## MgSc4C2S (space group P-6m2), neutral scandium vacancy (6-fold site), 32 atoms/cell
optB86b-vdW results
density of states within about 0.4 eV of the Fermi energy: 0.394 states/eV per atom

## Ir2Pt (space group Cmcm)
hybrid DFT (HSE06) results
density of states within about 0.4 eV of the Fermi energy: 0.852 states/eV per atom

## CaPdRhGe2 (space group I-4m2), neutral Ge vacancy, 25-atom cell
TASK results
density of states within about 0.4 eV of the Fermi energy: 0.466 states/eV per atom

## rhombohedral LaCuO3, tungsten on the lanthanum site, 1 out of 8
r²SCAN+SOC results
density of states within about 0.4 eV of the Fermi energy: 0.270 states/eV per atom